Calculated properties

- rubidium strontium antimonide RbSrSb in P4/nmm, (101) surface, d_slab = 9.3 Å: DFT-LDA calculated minimum direct band gap 0.874 eV
- Al7P4As3 in P1, neutral P vacancy (site 2 of 2), 28-atom cell: hybrid DFT (HSE06) calculated maximum bandgap in the neighbourhood of the Fermi energy 0.761 eV, calculated energy gap between occupied and unoccupied states 0.430 eV, total spin magnetic moment of the cell 1 μ_B, largest atomic spin magnetic moment 0.050 μ_B
- Pd-Cu compound PdCu3 in I4/mmm, (100) surface, d_slab = 5.5 Å: DFT (r2SCAN) (remark: doubtful: the k-mesh, or the interpolation on it, may be too coarse) electron work function 4.57 eV
- Cs2SbOF5 in I4mm: DFT (r2SCAN) (remark: doubtful) hole conductivity effective mass (directional harmonic mean) 3.440 m₀
- beta-diniobium carbide, Ce_Nb defect, substituted fraction x = 1/18: hybrid DFT (HSE06) average DOS within approximately ±0.4 eV of the Fermi level 0.425 states/eV per atom
- Sc-Al compound Sc5Al3 in I4/mmm: r2SCAN+rVV10 E_f -0.38 eV atom⁻¹
- Ta-Co-Al compound Ta2Co3Al3 in P-4m2: PBEsol+DMFT largest long-lived d-shell local moment in the paramagnetic state 0.495 μ_B, largest instantaneous d-shell magnetic moment 1.514 μ_B, m*/m_band 1.512
- strontium silver oxide SrAgO2 in P4/mmm: MACE-MPA-0 (machine-learned potential) cell volume per atom 15.3 Å3/atom
- hafnium platinum sulfide Hf3PtS8 in P2/m, 2D sheet, layer count 2: HSE06+D3(BJ) electron band mass 0.53 m₀
- strontium copper silicide Sr2CuSi in R3m: DFT (r2SCAN) lattice constant a 4.221 Å, unit-cell parameter c 24.64 Å
- Rh-Co-Cu-Al compound Rh2CoCu2Al5 in Amm2, (010) surface, d_slab = 6.3 Å: DFT (r2SCAN) average DOS within approximately ±0.2 eV of the Fermi level 0.402 states/eV per atom, spin polarization around the Fermi energy -13.70 %, largest atomic spin magnetic moment 0.989 μ_B
- Cr-Co compound Cr3Co in Cmcm, (001) surface, d_slab = 6.0 Å: DFT (PBEsol) (remark: doubtful) surface formation energy 3.20 J/m2
- Ga8PAs6Sb in Pm, neutral Ga vacancy (site 3 of 8), 32-atom cell: hybrid DFT (HSE06) calculated maximum bandgap in the neighbourhood of the Fermi energy 0.791 eV, calculated energy gap between occupied and unoccupied states 0.000 eV
- InSbS4 in P2/m: GLLB-SC electron band mass 0.60 m₀
- Ti-Mo compound TiMo2 in P-3m1, (10-10) surface, d_slab = 7.6 Å: HSE03 calculated VBM–CBM gap 0.00 eV
- Sn2Ge3Te5 in Cm, Cu_i^0 defect, simulation box of 40 atoms: DFT-LDA calculated maximum bandgap in the neighbourhood of the Fermi energy 0.276 eV, calculated energy gap between occupied and unoccupied states 0.000 eV